Computed values

NiV5 [P2/m] by DFT-PBEsol (remark: doubtful: it relaxed to a cell whose proportions differ from the given one's by over 8%) → volume 12 Å³/atom
MgScCu2Ga2 [P-3m1] by BEEF-vdW → volume 17 Å³/atom